Computed values

* a single Cr adatom at a close-packed step of Au(100): transition-state theory on r2SCAN+rVV10 (remark: this method missed its lab check on barriers) rate constant k(25 °C) per path for descent of the step by hopping 0.0030 s⁻¹, rate constant k(100 °C) per path for descent of the step by hopping 3.3 s⁻¹, rate constant k(250 °C) per path for descent of the step by hopping 9900 s⁻¹, rate constant k(400 °C) per path for descent of the step by hopping 830000 s⁻¹
* MFM capacitor at 0 V (ferroelectric: Pca21 Hf0.5Zr0.5O2 (001), both electrodes: Si-terminated CoSi2 (001)), 8 cation planes thick, ordered alloy, fluorite-type CoSi2 strained to fit the film, abrupt single-domain model, polarization counted from cubic fluorite, with 1 O added for each outermost cation at its top interface, polarized away from the top interface: LDA on r2SCAN+rVV10 geometries (remark: not checked against measurements; the electrode is strained by up to 5.1%) out-of-plane internal field E_int in the film (positive if parallel to the polarization) 0.3 MV/cm
* amorphous Ga-Zn oxide (Ga:Zn = 5:1), O atom (bonded to 2 Ga at 1.79 Å), defect-free, quenched sample 8: LAK on r2SCAN geometries (remark: such values missed their lab check; a learned potential made the glass; the sign means little, as η is near 1) ¹⁷O quadrupole coupling constant (C_Q) 4.07 MHz
* hafnium boride HfB2 [P6/mmm, hexagonal], H_i defect, ground-state configuration, H adjacent to 1 B, H2 gas as the H reservoir: r2SCAN+rVV10 on rescaled r2SCAN geometries (remark: not checked against measurements) heat of solution without zero-point correction 1.69 eV, impurity solution energy after r2SCAN zero-point correction 1.82 eV
* beryllium-doped GaAlAs2 (P-4m2) with [Be_Ga] = 1.4×10²¹ cm⁻³ (12.5% of that sublattice), ordered alloy, periodic dopants in charge state q = 0, undoped lattice parameters from r2SCAN, w/o SOC: r2SCAN meta-GGA (remark: the same calculation in HSE06 missed its lab check) blue shift of the absorption edge 0.446 eV, hole Drude effective mass 0.518 m_0, bare plasma frequency ωp 1.91 eV
* HfF4(100), ligand transfer F* + BBr3 → Br* + BFBr2, which hands Br to a top Hf atom (originally bonded to 6 F), 1.52 nm² cell: ωB97M-V//r2SCAN+rVV10 (remark: r2SCAN+rVV10 missed its lab check on barriers; a lower path may exist; a more strongly bound state lies off this path) overall energy barrier, desorption included (largest energy rise from any state to any later state) 0.35 eV
* HfAl2O5 in non-crystalline form, reaction Hf-O + H2 → Hf-H + H-O of one molecule with one Hf-O bond, at one representative 2.11 Å Hf–O bond, attacked Hf coordinated by 8 O, leaving O by 2 Al and 1 Hf at 106° and 113° to that bond: r2SCAN on r2SCAN+rVV10 geometries (remark: barely checked against measurements; a learned potential made the glass; other bonds change too; probably about 0.2 eV too low, to judge by coupled cluster on molecules; the search is unsure in glasses with a metal; the attacked bond doesn't fully break) ETS (vs. free gas + empty glass) 2.49 eV, activation energy Ea from the lowest-energy pre-reaction state at the bond 0.97 eV
* monoclinic HfO2, S_O–Va_Hf pair, charge -1, spin 1/2, on the O site with 3 Hf at a mean 2.08 Å, about C1 symmetry, nucleus: S with 1 O at 1.61 Å and 2 Hf at 2.77 to 3.30 Å, part of the defect and with the most spin: r2SCAN on HSE06 geometries (remark: this charge is never the stable one) e²Qq/h of ³³S 45.3 MHz, N↑ − N↓ in the atom's Voronoi cell 0.602 electrons
* dissociation of adsorbed cyclo[CCH2CHCHCCH2CHCH] into cyclo[CCH2CHCHCCHCHCH]* and H* on Rh(100): harmonic transition-state theory on r2SCAN+rVV10//rev-vdW-DF2 (remark: the same calculation in rev-vdW-DF2 missed its lab check on barriers) log10(k1/s⁻¹), forward step, T = 200 °C 8.9, log10(k1/s⁻¹), forward step, T = 300 °C 9.6, log10(k1/s⁻¹), forward step, T = 400 °C 10.1, log10(k_rev/s⁻¹) at 300 °C, per site at unit coverages 6.6
* reactant complex of the gas-phase abstraction Ru(cod)(CO)3 + Cl → Ru(cyclo[CH2CH2CHCHCH2CHCHCH])(CO)3 + HCl, doublet; cod: 1,5-cyclooctadiene: PBE0-D3(BJ)//ωB97X-D3(BJ) (remark: not checked against measurements) relative enthalpy at 298 K (vs. separated reactants) -166.7 kJ mol⁻¹
* amorphous InGaZnO_x (In/Ga/Zn molar ratio 3/2/1), O atom (bonded to 4 In; 2.77 Å from the defect) at interstitial H (charge -1; as a hydroxyl; nearest metals In at 2.6 Å, Ga at 2.6 Å, In at 2.6 Å, In at 2.6 Å and Ga at 2.9 Å): r2SCAN meta-GGA (remark: not checked against measurements; a learned potential made the glass; it may ionize in a larger cell; metals trap two of the electrons, and in HSE06 such forms are almost never as stable as charge +1; without the cell's charged background, about 0.2 eV higher per unit of positive charge; with the core hole its sign may differ) initial-state O 1s binding energy relative to the average for oxygen in the defect-free film -0.03 eV, O 1s BE shift (initial state only, same atom, defective minus pristine) 0.15 eV
* Ru2Al3 intermetallic [I4/mmm, tetragonal], Os2Al3-type phase, under pure shear stress on (110) along [1-10]: r2SCAN meta-GGA energy increase ΔE relative to the unsheared crystal at 1.4% shear strain 0.9 meV per atom, energy increase ΔE relative to the unsheared crystal at 3.5% shear strain 5.7 meV per atom, energy increase ΔE relative to the unsheared crystal at 7% shear strain 22.6 meV per atom, energy increase ΔE relative to the unsheared crystal at 10.5% shear strain 50.7 meV per atom, energy increase ΔE relative to the unsheared crystal at 14% shear strain 88.6 meV per atom, energy increase ΔE relative to the unsheared crystal at 17.5% shear strain 134.2 meV per atom